The (110) surface of Pd2GeSi (space group P4mm) (14.5 Å film) was studied in r2SCAN+rVV10, where its density of states within about 0.2 eV of the Fermi level equals 0.226 states/eV per atom.
A (11-20) slab of V4SnC2Se (space group #187) (4.6 Å film) was studied in GGA-PBEsol, where its density of states within about 0.2 eV of the Fermi level equals 0.795 states/eV per atom.